TiV2O7 (Amm2) was studied in r2SCAN meta-GGA, where its density equals 2.07 g/cm³, its energy above competing phases equals 68 meV/atom and its cohesive energy equals 6.07 eV/atom.